Calculated properties

- francium neptunium sulfide (Fr2NpS4) (space group #139): r²SCAN+rVV10 energy separation to the next valence band of the same spin 0.00 eV
- thallium zirconium fluoride (TlZrF5) (space group #14): DFT (r2SCAN) conduction-band effective mass at 3° from the c axis 0.63 m_e, electron m* (∥ b) 1.1 m_e, m_e* at 3° from the (100) plane normal 4.0 m_e